First-principles data

gaseous NC4H8, name: the neutral radical of the pyrrolidino ligand by B2GP-PLYP-D3(BJ)//ωB97X-D3(BJ) (remark: not checked against measurements) -> vertical ionization energy 9.05 eV, adiabatic ionization energy (the cation is rearranged) 5.18 eV, vertical electron affinity 0.07 eV, anion vertical detachment energy 0.79 eV
gaseous TeO2Cl, name: chlorodioxotellurium by r²SCAN-D4//ωB97X-D3(BJ) (remark: not checked against measurements) -> vertical ionization energy 10.68 eV, adiabatic ionization energy (the cation is rearranged) 9.59 eV, vertical electron affinity 3.95 eV, anion vertical detachment energy 4.32 eV
gaseous Ni(CO)3(py), name: tricarbonyl(pyridine)nickel by PBE0-D3(BJ)//ωB97X-D3(BJ) (remark: not checked against measurements; the double hybrid and the other functionals disagree) -> vertical ionization energy 7.19 eV, adiabatic ionization energy 6.69 eV
gaseous ZnEtF, name: ethylfluorozinc by PBE0-D3(BJ)//ωB97X-D3(BJ) -> vertical ionization energy 10.39 eV
gaseous Te(NH2)2, name: diamidotellurium by ωB97M-V//ωB97X-D3(BJ) (remark: not checked against measurements) -> vertical ionization energy 8.32 eV, adiabatic ionization energy 7.77 eV, adiabatic electron affinity 0.16 eV, anion vertical detachment energy 1.59 eV
gaseous GeMe3Br, name: bromotrimethylgermane by B2GP-PLYP-D3(BJ)//ωB97X-D3(BJ) (remark: not checked against measurements) -> vertical ionization energy 9.80 eV, adiabatic ionization energy 9.42 eV
gaseous BCl(NEt2), name: chloro(diethylamido)boron by ωB97M-V//ωB97X-D3(BJ) (remark: not checked against measurements) -> vertical ionization energy 7.58 eV, adiabatic ionization energy 5.97 eV, vertical electron affinity 0.16 eV, adiabatic electron affinity 0.67 eV, anion vertical detachment energy 1.24 eV
gaseous WMe, name: methyltungsten by CCSD(T)//ωB97X-D3(BJ) (remark: not checked against measurements) -> vertical ionization energy 7.45 eV, adiabatic ionization energy 7.34 eV, vertical electron affinity 0.92 eV, adiabatic electron affinity 0.95 eV, anion vertical detachment energy 0.93 eV
gaseous WOS, name: oxosulfidotungsten by r²SCAN-D4//ωB97X-D3(BJ) (remark: not checked against measurements; a ground state's spin is unsure) -> vertical ionization energy 8.37 eV, adiabatic ionization energy 8.32 eV, vertical electron affinity 2.15 eV, adiabatic electron affinity 2.19 eV
gaseous GeH3Cl, name: chlorogermane by r²SCAN-D4//ωB97X-D3(BJ) (remark: this method's mean absolute error is over its lab check's limit) -> vertical ionization energy 11.01 eV
gaseous MoO2HCl, name: chlorohydridodioxomolybdenum by r²SCAN-D4//ωB97X-D3(BJ) (remark: not checked against measurements) -> vertical ionization energy 11.74 eV, adiabatic ionization energy (the cation is rearranged) 8.89 eV, vertical electron affinity 1.70 eV, adiabatic electron affinity 2.32 eV, anion vertical detachment energy 2.66 eV
gaseous As(CF3)2, name: bis(trifluoromethyl)arsenic by ωB97M-V//ωB97X-D3(BJ) (remark: not checked against measurements) -> vertical ionization energy 10.14 eV, adiabatic ionization energy (the cation is rearranged) 8.94 eV, vertical electron affinity 2.36 eV, adiabatic electron affinity 2.59 eV, anion vertical detachment energy 2.77 eV